Q: What does r2SCAN+rVV10 give for bilayer Mg3Si2O5(OH)4 (group 185) (remark: this method failed a lab check: normal stiffness)?
A: The normal stiffness is 77.3 GPa/nm.

Task: estimate the r2SCAN result for an eta2-AlCu(31-2) slab (C2/m, monoclinic).
Answer: work function 4.36 eV

Task: estimate the r2SCAN+rVV10 with HSE06 band edges result for YNiSb(110) [F-43m]/CuGaSe2(110) [I-42d].
Answer: valence offset (film less substrate) 0.548 eV and conduction offset (film less substrate) -0.415 eV

Task: estimate the r2SCAN+rVV10 result for a CdBr2/HfSe2 heterobilayer.
Answer: binding energy 11.1 meV/Å², spacing 3.52 Å and interface dipole -0.0552 eV

Q: What does r2SCAN+rVV10 give for Ti(10-10) [P6_3/mmc] grown on Sn2S3(001) [Pnma]?
A: The shortest distance across is 2.34 Å and the interface dipole is -0.598 eV.

Q: What does r2SCAN+rVV10 with HSE06 band edges give for RbCl(110) [Fm-3m]/SiGe(110) [F-43m]?
A: The valence offset (film less substrate) is -3.93 eV and the conduction offset (film less substrate) is 1.35 eV.

Task: estimate the r2SCAN+rVV10 result for Cr5B3(001) [I4/mcm] grown on V(110) [Im-3m].
Answer: work of separation 6.64 J/m², shortest distance across 2.08 Å and contact potential 0.0211 eV

Q: What does r2SCAN+rVV10 give for Pnma SrSnO3(010) on Pm-3m SrTiO3(100)?
A: The work of separation is 2.97 J/m², the shortest distance across is 1.95 Å and the interface dipole is -2.65 eV.